Formula, Space group, System, Theory, Remark, Result
tetragonal CdZnSi2As4, I-4, +2% biaxial strain in the (100) plane, PBEsol, without LO-TO splitting, highest Γ-point phonon frequency 378 cm^-1
Ir5Ru3, P4/mmm, -, r²SCAN, doubtful, D(E) averaged from about 0.2 eV below to about 0.2 eV above E_F 0.863 states/eV per atom